First-principles data

Formula, Case, Functional, Remark, Result
a-Al2O3 (7.2 OH/nm²), "inhibitor layer of methoxytrimethylsilane (bound by SiMe3(OMe) + H* → SiC3H9* + CH4O), simulation cell cross-section 1.11 nm²", HSE06-D3(BJ)//r2SCAN+rVV10, r2SCAN+rVV10 missed its lab check on layers' densities and losses; one patch of a glass that a learned potential made; sensitive to the site; the slab has a lower form; this layer may not form, saturation coverage (until sites run out or further molecules gain over 0.5 eV less than the first) 2.7 molecules per nm²
a-Ta2O5 (4.7 OH/nm²), "inhibitor layer of (dimethylamino)trimethylsilane (bound by SiMe3(NMe2) + H* → SiC3H9* + C2H7N), simulation cell cross-section 1.27 nm²", r2SCAN+rVV10, this method missed its lab check on layers' densities and losses; one patch of a glass that a learned potential made; the slab has a lower form, saturation coverage (until sites run out or further molecules gain over 0.9 eV less than the first) 3.9 molecules per nm²
pristine Cu(111), "inhibitor layer of acetic acid (bound by AcOH → C2H3O2* + ½ H2), simulation cell cross-section 1.48 nm²", r2SCAN+rVV10, this method missed its lab check on layers' densities and losses, saturation coverage (until sites run out or further molecules gain over 0.5 eV less than the first) 6.7 molecules per nm²
a-HfO2 (6.7 OH/nm²), "inhibitor layer of ethanethiol (bound by EtSH + OH* → C2H5S* + H2O), simulation cell cross-section 1.19 nm²", rev-vdW-DF2//r2SCAN+rVV10, r2SCAN+rVV10 missed its lab check on layers' densities and losses; one patch of a glass that a learned potential made, saturation coverage (until sites run out or further molecules gain over 0.5 eV less than the first) 3.3 molecules per nm²
pristine Mo(110), "inhibitor layer of hexamethyldisilazane (bound by SiMe3(NHSiMe3) → SiC3H10N* + SiC3H9*), simulation cell cross-section 1.54 nm²", optB88-vdW//r2SCAN+rVV10, r2SCAN+rVV10 missed its lab check on layers' densities and losses, saturation coverage (until sites run out or further molecules gain over 0.8 eV less than the first) 1.3 molecules per nm²
pristine W(110), "inhibitor layer of trichloro(propyl)silane (bound by Si(nPr)Cl3 → SiC3H7* + 3 Cl*), simulation cell cross-section 1.48 nm²", r2SCAN+rVV10, this method missed its lab check on layers' densities and losses, saturation coverage (until sites run out or further molecules gain over 0.9 eV less than the first) 1.3 molecules per nm²
"methylated amorphous SiO2 (a model of SiOCH), with 2.8 Si-CH3 and 1.4 OH per nm²", "inhibitor layer of (dimethylamino)trimethylsilane (bound by SiMe3(NMe2) + H* → SiC3H9* + C2H7N), 1.45 nm² cell", rev-vdW-DF2//r2SCAN+rVV10, r2SCAN+rVV10 missed its lab check on layers' densities and losses; another form might fill its gaps; one patch of a glass that a learned potential made; the slab may have a lower form, saturation coverage (until sites run out or further molecules gain over 0.5 eV less than the first) 0.7 molecules per nm²
amorphous Si3N4 with 4.3 NH2 and 4.3 NH per nm², "inhibitor layer of methanethiol (bound by MeSH + NH2* → CH3S* + NH3), 1.16 nm² cell", HSE06-D3(BJ)//r2SCAN+rVV10, r2SCAN+rVV10 missed its lab check on layers' densities and losses; one patch of a glass that a learned potential made; the slab has a lower form; this layer may not form, saturation coverage (until sites run out or further molecules gain over 0.5 eV less than the first) 3.4 molecules per nm²
bare Ru(0001), "inhibitor layer of phenol (bound by phenol → C6H5O* + ½ H2), 1.57 nm² cell", RPBE//r2SCAN+rVV10, r2SCAN+rVV10 missed its lab check on layers' densities and losses, saturation coverage (until sites run out or further molecules gain over 2.0 eV less than the first) 3.2 molecules per nm²
bare TiN(100), "inhibitor layer of pyridine (bound by pyridine → C5H4N* + ½ H2), 1.78 nm² cell", RPBE//r2SCAN+rVV10, r2SCAN+rVV10 missed its lab check on layers' densities and losses; its electronic state is in doubt, saturation coverage (until sites run out or further molecules gain over 0.5 eV less than the first) 3.9 molecules per nm²